NiRhF6 in P312; r2SCAN+U shifted to the HSE06 gap; refractive index in the long-wavelength limit: 1.86; ε∞: 3.46; 589 nm refractive index: 2.10; zero-frequency electronic birefringence Δn(0): 0.049; birefringence at a wavelength of 589 nm: 0.123; lowest photon energy with direct absorption coefficient α_dir ≥ 1 μm⁻¹: 2.07 eV
rhombohedral RaFeO3 in No. 160; r2SCAN+U shifted to the HSE06 gap; refractive index in the long-wavelength limit: 2.48; ε∞: 6.16; 589 nm refractive index: 2.99; zero-frequency electronic birefringence Δn(0): 0.107; birefringence at a wavelength of 589 nm: 0.022; lowest photon energy with direct absorption coefficient α_dir ≥ 1 μm⁻¹: 2.05 eV
triclinic RbTlCoO3 in No. 2; r2SCAN+U shifted to the HSE06 gap; refractive index in the long-wavelength limit: 2.03; ε∞: 4.11; 589 nm refractive index: 2.15; zero-frequency electronic birefringence Δn(0): 0.243; birefringence at a wavelength of 589 nm: 0.353; lowest photon energy with direct absorption coefficient α_dir ≥ 1 μm⁻¹: 1.72 eV
monoclinic GdTmCl6 in No. 5; r2SCAN+rVV10 shifted to the HSE06 gap; refractive index in the long-wavelength limit: 1.70; ε∞: 2.89; 589 nm refractive index: 1.72; zero-frequency electronic birefringence Δn(0): 0.030; birefringence at a wavelength of 589 nm: 0.032; Abbe value: 47
monoclinic NaIBr in No. 12; r2SCAN+rVV10 shifted to the HSE06 gap; refractive index in the long-wavelength limit: 2.05; ε∞: 4.20; 589 nm refractive index: 2.20; zero-frequency electronic birefringence Δn(0): 0.857; birefringence at a wavelength of 589 nm: 1.138; lowest photon energy with direct absorption coefficient α_dir ≥ 1 μm⁻¹: 3.19 eV
monoclinic K3Ca2PaTe6 in No. 12; r2SCAN+rVV10 shifted to the HSE06 gap; refractive index in the long-wavelength limit: 2.36; ε∞: 5.58; 589 nm refractive index: 2.62; zero-frequency electronic birefringence Δn(0): 0.107; birefringence at a wavelength of 589 nm: 0.188; lowest photon energy with direct absorption coefficient α_dir ≥ 1 μm⁻¹: 2.49 eV
NiNb2Te2O10 in P-1; r2SCAN+U shifted to the HSE06 gap; refractive index in the long-wavelength limit: 2.20; ε∞: 4.86; 589 nm refractive index: 2.27; zero-frequency electronic birefringence Δn(0): 0.176; birefringence at a wavelength of 589 nm: 0.197; Abbe value: 24
monoclinic Rb2Hg2PdCl8 in No. 12; r2SCAN+rVV10 shifted to the HSE06 gap; refractive index in the long-wavelength limit: 1.86; ε∞: 3.46; 589 nm refractive index: 1.90; zero-frequency electronic birefringence Δn(0): 0.210; birefringence at a wavelength of 589 nm: 0.233; Abbe value: 26